With LDA, we obtain for NaLiSe (P4/nmm) an electron effective mass m* of 0.22 m_e.
Calculations on Mg<sub>2</sub>Te<sub>3</sub>Zn (P-3m1) with r2SCAN yield a cell volume per atom of 25.4 A^3/atom.